DFT results

## Ag6As4S9 (P21), temperature: 300
Boltzmann equation in PET-MAD, on a structure that the potential relaxed and DFT didn't results
mean width of the phonons, as a share of their frequency, at 300 K by the Boltzmann equation in a learned potential: 19.24 %

## HfNbO4 (Cmmm)
r²SCAN+rVV10 results
largest atomic moment: 0.46 μB
magnetisation: 0.00 T
lead of parallel spins over the best other order: -10 meV per magnetic atom

## Mg3Zr4N7 (R3)
r²SCAN results
density: 5.53 g/cm³
energy above competing phases: 11 meV/atom
cohesive energy: 6.04 eV/atom
states at Fermi level: 0.13 per eV per atom

## MgMnSe2 (P-4m2)
HSE results
calculated band gap: 3.46 eV

## W4Mo3Te6S8 (R3)
DD-r²SCANH with spin-orbit coupling results
calculated band gap: 1.39 eV

## TiSe7 (P21/m), (10-2) surface
r²SCAN+D4 results
surface energy: 0.15 J/m2

## TlBiCu4W2O12 (P212121)
r²SCAN+U results
net magnetic moment: 0.00 μB/atom

## ZnIn3SnP5 (P1), temperature: 300
Boltzmann equation in PET-MAD, on a structure that the potential relaxed and DFT didn't results
share of the lattice thermal conductivity that is tunnelling between modes at 300 K by the Boltzmann equation in a learned potential: 0.18 %
share of the heat-carrying phonons' scattering that is by four-phonon collisions at 300 K by the Boltzmann equation in a learned potential: 17.7 %
free path beyond which half of the heat is carried at 300 K by the Boltzmann equation in a learned potential: 406.8 nm
lattice thermal conductivity along a at 300 K by the Boltzmann equation in a learned potential: 33.59 W/(m K)
lattice thermal conductivity along b at 300 K by the Boltzmann equation in a learned potential: 34.60 W/(m K)
lattice thermal conductivity along c at 300 K by the Boltzmann equation in a learned potential: 33.56 W/(m K)

## Y2Sc4SiS5 (C2/m), (10-1)-oriented surface
r²SCAN results
surface energy: 0.68 J/m2

## rutile CoO2, (110)-oriented surface
r²SCAN results
surface energy: 1.23 J/m2

## Na3AgAu2Se3 (P21/m)
r²SCANh results
volume: 29.8 Å³/atom

## Na4Al2TaNbO10 (Pm)
r²SCAN results
volume: 12.0 Å³/atom